aluminium antimonide, under uniaxial strain of +1% in the [110] direction / PBEsol+D3(BJ) / lowest optical phonon at the zone centre (negative if imaginary): 327.3 cm⁻¹
CdSTe$_{2}$Zn$_{2}$ (C222) / SOGGA / density of states within about 0.2 eV of the Fermi level: 0.017 states/eV per atom
Ca$_{5}$O$_{6}$V (C2/m), under uniaxial strain of -1% in the [010] direction / HSE06 (remark: not the ground state) / computed band gap: 2.74 eV
BaGa3Si (I4mm) / HSE06 / formation energy: -0.39 eV per atom
TaGe (I41md) / TM / volume: 17.5 Å³ per atom
BeS$_{4}$Zn$_{3}$ (P-43m) / GLLB-SC / hole mass (harmonic mean over directions): 0.493 m_e
CaGaNiSr (R3m) / HSE06 / computed band gap: 0.00 eV
AuLaO$_{2}$ (R-3m), biaxial ε$_{∥}$ = +0.5%, (0001) plane / BLYP / volume: 21.0 Å³ per atom